First-principles data

With DFT (r2SCAN), we obtain for Mg₅Li₂Ge₂Te₈ (space group P3̄m1) an ε∞ (r2SCAN) of 10.59.

Calculations on NbTiLuO₆ (space group P3) with hybrid DFT (HSE06) yield an atomic volume of 12.1 A^3/atom.

With G0W0 from r²SCAN, we obtain for MgTeCl₆ (space group R3) a computed Eg (G0W0, target gap for shifting the spectrum) of 4.96 eV and a computed G₀W₀ quasiparticle band gap of 4.96 eV.

Calculations on zirconyl sulphate (space group I4̄m2) with DFT (PBEsol) yield a crystallographic density Dx of 3.79 g/cm3.